{"formula": "Ba₄NiSbO₈", "sg": "P2/m, #10", "case": "strontium replacing barium (SrBa) (site 2 of 2), 1 in every 8 substituted", "xc": "PBEsol", "remark": "doubtful: it relaxed to a cell whose proportions differ from the given one's by over 8%", "calculated maximum bandgap in the neighbourhood of the Fermi energy [eV]": 1.286, "calculated E_gap (HOMO-LUMO) [eV]": 0.000}
{"formula": "Mn₂CoSn", "sg": "F-43m, #216", "case": "molybdenum replacing manganese (MoMn) (next to 4 Co and 4 Mn), 1 in every 16 substituted", "xc": "SCAN+rVV10", "DOS within ~0.4 eV of EF [states/eV per atom]": 0.828, "DOS spin polarization near EF [%]": -42.34, "cell spin magnetic moment [μB]": 59.8, "max. atomic spin moment ms [μB]": 3.560}
{"formula": "TaSn₃S₇Se", "sg": "P3m1, #156", "case": "antimony replacing tantalum (SbTa), 1 in every 4 substituted", "xc": "rev-vdW-DF2", "remark": "doubtful: it includes the strain energy of another functional's geometry", "substitutional energy [eV]": 1.54}
{"formula": "ZrBrCl", "sg": "R3m, #160", "case": "freestanding sheet, 3-layer", "xc": "HSE06+D3(BJ)", "effective mass of electrons [mₑ]": 0.79}
{"formula": "TiV₅Sb₂", "sg": "P-4m2, #115", "case": "neutral titanium on the vanadium site (Ti_V) (site 1 of 2), 32-atom cell, μi = μi(pure element)", "xc": "BLYP", "remark": "doubtful: it includes the strain energy of another functional's geometry", "E_f [eV]": 0.05}
{"formula": "beta-tellurium trioxide", "case": "rhodium replacing tellurium (RhTe), 1 in every 8 substituted", "xc": "r2SCAN", "cell spin magnetic moment [μB]": 3, "max. atomic spin moment ms [μB]": 1.140}
{"formula": "NbWMo₂Co₁₂", "sg": "Imm2, #44", "case": "neutral molybdenum on the cobalt site (MoCo) (site 1 of 6), 32-atom cell, μi = μi(pure element)", "xc": "r2SCAN", "E_f [eV]": 1.09}
{"formula": "Ba₂Pd₄GaSb₃", "sg": "P-4m2, #115", "case": "neutral antimony-site vacancy (VSb) (4-fold site), simulation box of 30 atoms", "xc": "r2SCAN", "DOS within ~0.4 eV of EF [states/eV per atom]": 0.560}
{"formula": "CsRbBi₂S₄", "sg": "C2, #5", "case": "(100) surface, 11.8 Å thick", "xc": "PBEsol", "valence band maximum below the vacuum level [eV]": 4.99}
{"formula": "Zr₅InPb₃", "sg": "P6₃/mcm, #193", "case": "scandium replacing zirconium (ScZr) (7-fold site), 1 in every 20 substituted", "xc": "LDA", "remark": "doubtful: it includes the strain energy of another functional's geometry", "substitutional energy [eV]": -0.22}
{"formula": "URh2B2C", "sg": "I4/mmm", "case": "La substituting for U, 11.1% La", "xc": "PBEsol", "lattice constant a [Å]": 3.738, "length of lattice vector c [Å]": 10.27, "mean distance between the dopant and its 4 nearest neighbours [Å]": 2.802, "ΔV_atom/V_atom [%]": 0.720}
{"formula": "IrPt", "sg": "I4₁/amd, #141", "case": "(001) surface, 11.6 Å thick", "xc": "optPBE-vdW", "DOS within ~0.2 eV of EF [states/eV per atom]": 1.393}